Crystal, Space group, System, observed, Functional, Theoretical energy gap [eV]
K₂Sn₂S₅, "C2/c, #15", after r2SCAN+rVV10 structural relaxation, band gap 2.36 eV (monoclinic), G₀W₀@r2SCAN, 2.84